Computed values

pristine (111) facet of Rh, ordered monolayer of the amine C12H27N (R-NH2 → RNH2*, R = dodecyl), coverage 4.6 molecules nm⁻², 2 per surface cell
functional: r2SCAN+rVV10 on rev-vdW-DF2 geometries
remark: not checked against measurements
ΔE$_{rxn}$ per molecule (vs uncoated surface + gas, negative if favourable): -2.08 eV
work function of the surface without the monolayer: 5.25 eV

clean rutile TiO$_2$ (110) surface, ordered monolayer of the carboxylic acid C13H10O2 (R-COOH → RCOO* + H*, R = biphenyl-4-yl, H* on a surface anion), coverage 3.49 molecules nm⁻², 2 per surface cell
functional: rev-vdW-DF2
remark: not checked against measurements; sensitive to the slab's thickness
ΔE$_{rxn}$ per molecule (vs uncoated surface + gas, negative if favourable): -2.13 eV
ΔE$_{rxn}$ per unit area (vs uncoated surface + gas, negative if exothermic): -7.4 eV/nm²

bare wurtzite ZnO(10-10), ordered monolayer of the sulfonic acid C10H5F17O3S (R-SO3H → RSO3* + H*, R = 1H,1H,2H,2H-perfluorodecyl, H* on a surface anion), 2.98 molecules per nm², 1 per cell
functional: optB88-vdW on rev-vdW-DF2 geometries
remark: not checked against measurements
ΔE$_{rxn}$ per molecule (vs uncoated surface + gas, negative if favourable): -4.06 eV

bare (10$\bar{1}$0)-oriented AlN surface, ordered monolayer of the sulfonic acid C8H18O3S (R-SO3H → RSO3* + H*, R = octyl, H* on a surface anion), coverage 3.24 molecules nm⁻², 1 per surface cell
functional: BEEF-vdW on rev-vdW-DF2 geometries
remark: not checked against measurements
ΔE$_{rxn}$ per molecule (vs uncoated surface + gas, negative if favourable): -5.26 eV

pristine (10$\bar{1}$0) facet of Ru, ordered monolayer of the carboxylic acid C13H26O2 (R-COOH → RCOO* + ½ H2, R = dodecyl), coverage 4.36 molecules nm⁻², 1 per surface cell
functional: BEEF-vdW on rev-vdW-DF2 geometries
remark: not checked against measurements
ΔE$_{rxn}$ per molecule (vs uncoated surface + gas, negative if favourable): -2.36 eV
work function of the surface without the monolayer: 4.96 eV

pristine (111) facet of Ir, ordered monolayer of the alkyne C10H18 (R-C≡CH → RCC* + ½ H2, R = octyl), coverage 3.93 molecules nm⁻², 1 per surface cell
functional: optB88-vdW on rev-vdW-DF2 geometries
remark: not checked against measurements; a thicker slab probably binds a little more strongly
ΔE$_{rxn}$ per molecule (vs uncoated surface + gas, negative if favourable): -2.36 eV

bare θ-TaN(0001), ending in Ta, ordered monolayer of the amine C12H27N (R-NH2 → RNH2*, R = dodecyl), coverage 4.48 molecules nm⁻², 1 per surface cell
functional: r2SCAN+rVV10 on rev-vdW-DF2 geometries
remark: not checked against measurements; the uncoated surface has a lower, rebuilt form
ΔE$_{rxn}$ per molecule (vs uncoated surface + gas, negative if favourable): -2.13 eV

bare ($\bar{1}$11) surface of the monoclinic polymorph of ZrO$_2$, ordered monolayer of the thiol C6HF5S (R-SH → RS* + H*, R = pentafluorophenyl, H* on a surface anion), coverage 2.25 molecules nm⁻², 1 per surface cell
functional: r2SCAN+rVV10 on rev-vdW-DF2 geometries
remark: not checked against measurements
ΔE$_{rxn}$ per molecule (vs uncoated surface + gas, negative if favourable): -2.31 eV

bare Au(111), ordered monolayer of the phosphonic acid C11H23O3P (R-PO(OH)2 → RPO3H* + ½ H2, R = undec-10-enyl), 3.92 molecules per nm², 2 per cell
functional: rev-vdW-DF2
remark: not checked against measurements; without the herringbone reconstruction
ΔE$_{rxn}$ per molecule (vs uncoated surface + gas, negative if favourable): -1.18 eV
ΔE$_{rxn}$ per unit area (vs uncoated surface + gas, negative if exothermic): -4.6 eV/nm²
work function of the surface without the monolayer: 5.49 eV

bare hexagonal La$_2$O$_3$(0001), ordered monolayer of the amine C6H7N (R-NH2 → RNH2*, R = phenyl), coverage 3.74 molecules nm⁻², 2 per surface cell
functional: BEEF-vdW on rev-vdW-DF2 geometries
remark: not checked against measurements
ΔE$_{rxn}$ per molecule (vs uncoated surface + gas, negative if favourable): -0.73 eV

pristine (111) facet of Al, ordered monolayer of the carboxylic acid C13H10O2 (R-COOH → RCOO* + ½ H2, R = biphenyl-4-yl), coverage 4.84 molecules nm⁻², 2 per surface cell
functional: BEEF-vdW on rev-vdW-DF2 geometries
remark: not checked against measurements; a thicker slab binds a little more weakly
ΔE$_{rxn}$ per molecule (vs uncoated surface + gas, negative if favourable): -2.05 eV

pristine (111) facet of Ni, ordered monolayer of the thiol C8H18S (R-SH → RS* + ½ H2, R = octyl), coverage 3.85 molecules nm⁻², 1 per surface cell
functional: optB88-vdW on rev-vdW-DF2 geometries
remark: not checked against measurements
ΔE$_{rxn}$ per molecule (vs uncoated surface + gas, negative if favourable): -2.49 eV

bare rutile GeO2(110), ordered monolayer of the carboxylic acid C9H18O2 (R-COOH → RCOO* + H*, R = octyl, H* on a surface anion), 2.8 molecules per nm², 1 per cell
functional: r2SCAN+rVV10 on rev-vdW-DF2 geometries
remark: not checked against measurements; sensitive to the slab's thickness
ΔE$_{rxn}$ per molecule (vs uncoated surface + gas, negative if favourable): -2.91 eV

pristine (110) facet of W, ordered monolayer of the carboxylic acid C11H5F17O2 (R-COOH → RCOO* + ½ H2, R = 1H,1H,2H,2H-perfluorodecyl), coverage 2.36 molecules nm⁻², 1 per surface cell
functional: rev-vdW-DF2
remark: not checked against measurements; a carboxylate has bent over, and binds through its carbon too
ΔE$_{rxn}$ per molecule (vs uncoated surface + gas, negative if favourable): -2.84 eV
ΔE$_{rxn}$ per unit area (vs uncoated surface + gas, negative if exothermic): -6.7 eV/nm²

bare NiAl(110), ordered monolayer of the amine C8H19N (R-NH2 → RNH2*, R = octyl), 4.33 molecules per nm², 1 per cell
functional: optB88-vdW on rev-vdW-DF2 geometries
remark: not checked against measurements
ΔE$_{rxn}$ per molecule (vs uncoated surface + gas, negative if favourable): -1.61 eV

clean rutile SnO$_2$ (110) surface, ordered monolayer of the phosphonic acid C11H26NO3P (R-PO(OH)2 → RPO3H* + H*, R = 11-aminoundecyl, H* on a surface anion), coverage 2.33 molecules nm⁻², 1 per surface cell
functional: BEEF-vdW on rev-vdW-DF2 geometries
remark: not checked against measurements; sensitive to the slab's thickness; protons moved, so the layer isn't quite the equation's product
ΔE$_{rxn}$ per molecule (vs uncoated surface + gas, negative if favourable): -3.84 eV

pristine (0001) facet of Ti, ordered monolayer of the carboxylic acid C5H10O2 (R-COOH → RCOO* + ½ H2, R = butyl), coverage 3.85 molecules nm⁻², 2 per surface cell
functional: rev-vdW-DF2
remark: not checked against measurements; r2SCAN+rVV10's magnetism here may be an artefact; a carboxylate has bent over, and binds through its carbon too; without spin, though the layer may be magnetic
ΔE$_{rxn}$ per molecule (vs uncoated surface + gas, negative if favourable): -5.19 eV
ΔE$_{rxn}$ per unit area (vs uncoated surface + gas, negative if exothermic): -20.0 eV/nm²

bare (100)-oriented TiN surface, ordered monolayer of the phosphonic acid C7H9O3P (R-PO(OH)2 → RPO3H* + ½ H2, R = benzyl), coverage 4.48 molecules nm⁻², 2 per surface cell
functional: r2SCAN+rVV10 on rev-vdW-DF2 geometries
remark: not checked against measurements
ΔE$_{rxn}$ per molecule (vs uncoated surface + gas, negative if favourable): -3.73 eV
work function of the surface without the monolayer: 2.79 eV

pristine (111) facet of Pd, ordered monolayer of the thiol C4H10S (R-SH → RS* + ½ H2, R = butyl), coverage 3.81 molecules nm⁻², 1 per surface cell
functional: r2SCAN+rVV10 on rev-vdW-DF2 geometries
remark: not checked against measurements; r2SCAN+rVV10's magnetism here may be an artefact
ΔE$_{rxn}$ per molecule (vs uncoated surface + gas, negative if favourable): -2.10 eV
work function of the surface without the monolayer: 5.35 eV

Si(111), with one OH on each top Si atom, ordered monolayer of the aminosilane C10H17NSi (O-H* + R-SiMe2(NMe2) → O-SiMe2R* + HNMe2, R = phenyl), coverage 3.13 molecules nm⁻², 2 per surface cell
functional: optB88-vdW on rev-vdW-DF2 geometries
remark: not checked against measurements; includes a rearrangement of the surface
ΔE$_{rxn}$ per molecule (vs uncoated surface + gas, negative if favourable): -0.88 eV

bare (110)-oriented RuAl surface, ordered monolayer of the phosphonic acid C6H6F9O3P (R-PO(OH)2 → RPO3H* + ½ H2, R = 1H,1H,2H,2H-perfluorohexyl), coverage 3.19 molecules nm⁻², 2 per surface cell
functional: optB88-vdW on rev-vdW-DF2 geometries
remark: not checked against measurements; r2SCAN+rVV10's magnetism here may be an artefact
ΔE$_{rxn}$ per molecule (vs uncoated surface + gas, negative if favourable): -2.72 eV

H-terminated diamond(111), with one H on each top C atom, ordered monolayer of the alkyne C6H10 (C-H* + R-C≡CH → C-CH=CHR*, R = butyl), coverage 4.56 molecules nm⁻², 1 per surface cell
functional: BEEF-vdW on rev-vdW-DF2 geometries
remark: not checked against measurements
ΔE$_{rxn}$ per molecule (vs uncoated surface + gas, negative if favourable): -1.16 eV

bare ($\bar{1}$11) surface of the monoclinic polymorph of HfO$_2$, ordered monolayer of the carboxylic acid C7HF5O2 (R-COOH → RCOO* + H*, R = pentafluorophenyl, H* on a surface anion), coverage 3.44 molecules nm⁻², 3 per surface cell
functional: BEEF-vdW on rev-vdW-DF2 geometries
remark: not checked against measurements
ΔE$_{rxn}$ per molecule (vs uncoated surface + gas, negative if favourable): -2.42 eV

bare tetragonal SrTiO3(001), SrO-ended, ordered monolayer of the carboxylic acid C11H5F17O2 (R-COOH → RCOO* + H*, R = 1H,1H,2H,2H-perfluorodecyl, H* on a surface anion), coverage 3.3 molecules nm⁻², 1 per surface cell
functional: rev-vdW-DF2
remark: not checked against measurements
ΔE$_{rxn}$ per molecule (vs uncoated surface + gas, negative if favourable): -2.75 eV
ΔE$_{rxn}$ per unit area (vs uncoated surface + gas, negative if exothermic): -9.1 eV/nm²

pristine (111) facet of Pt, ordered monolayer of the amine C10H6F17N (R-NH2 → RNH2*, R = 1H,1H,2H,2H-perfluorodecyl), coverage 3 molecules nm⁻², 1 per surface cell
functional: rev-vdW-DF2
remark: not checked against measurements
ΔE$_{rxn}$ per molecule (vs uncoated surface + gas, negative if favourable): -1.85 eV
ΔE$_{rxn}$ per unit area (vs uncoated surface + gas, negative if exothermic): -5.5 eV/nm²
work function of the surface without the monolayer: 5.98 eV

bare WC(0001), ending in W, ordered monolayer of the phosphonic acid C10H6F17O3P (R-PO(OH)2 → RPO3H* + ½ H2, R = 1H,1H,2H,2H-perfluorodecyl), coverage 2.28 molecules nm⁻², 1 per surface cell
functional: r2SCAN+rVV10 on rev-vdW-DF2 geometries
remark: not checked against measurements
ΔE$_{rxn}$ per molecule (vs uncoated surface + gas, negative if favourable): -3.33 eV
work function of the surface without the monolayer: 5.15 eV

pristine (110) facet of Cu, ordered monolayer of the thiol C4H10S (R-SH → RS* + ½ H2, R = butyl), coverage 5.58 molecules nm⁻², 1 per surface cell
functional: optB88-vdW on rev-vdW-DF2 geometries
remark: not checked against measurements; without the metal adatoms that real thiolates bind; a thicker slab binds a little more weakly
ΔE$_{rxn}$ per molecule (vs uncoated surface + gas, negative if favourable): -1.89 eV

bare Ta(110), ordered monolayer of the phosphonic acid C11H26NO3P (R-PO(OH)2 → RPO3H* + ½ H2, R = 11-aminoundecyl), 3.72 molecules per nm², 2 per cell
functional: BEEF-vdW on rev-vdW-DF2 geometries
remark: not checked against measurements
ΔE$_{rxn}$ per molecule (vs uncoated surface + gas, negative if favourable): -3.46 eV
work function of the surface without the monolayer: 5.00 eV

pristine (110) facet of Nb, ordered monolayer of the amine C8H19N (R-NH2 → RNH2*, R = octyl), coverage 4.34 molecules nm⁻², 1 per surface cell
functional: optB88-vdW on rev-vdW-DF2 geometries
remark: not checked against measurements
ΔE$_{rxn}$ per molecule (vs uncoated surface + gas, negative if favourable): -1.77 eV

bare Re(0001), ordered monolayer of the amine C10H6F17N (R-NH2 → RNH2*, R = 1H,1H,2H,2H-perfluorodecyl), 3.81 molecules per nm², 1 per cell
functional: r2SCAN+rVV10 on rev-vdW-DF2 geometries
remark: not checked against measurements
ΔE$_{rxn}$ per molecule (vs uncoated surface + gas, negative if favourable): -2.00 eV
work function of the surface without the monolayer: 5.19 eV

bare (10$\bar{1}$0)-oriented GaN surface, ordered monolayer of the amine C8H19N (R-NH2 → RNH2*, R = octyl), coverage 2.43 molecules nm⁻², 2 per surface cell
functional: BEEF-vdW on rev-vdW-DF2 geometries
remark: not checked against measurements; protons moved, so the layer isn't quite the equation's product
ΔE$_{rxn}$ per molecule (vs uncoated surface + gas, negative if favourable): -2.02 eV

pristine (0001) facet of Co, ordered monolayer of the alkyne C8H6 (R-C≡CH → RCC* + ½ H2, R = phenyl), coverage 4.76 molecules nm⁻², 2 per surface cell
functional: rev-vdW-DF2
remark: not checked against measurements
ΔE$_{rxn}$ per molecule (vs uncoated surface + gas, negative if favourable): -2.38 eV
ΔE$_{rxn}$ per unit area (vs uncoated surface + gas, negative if exothermic): -11.3 eV/nm²
work function of the surface without the monolayer: 5.23 eV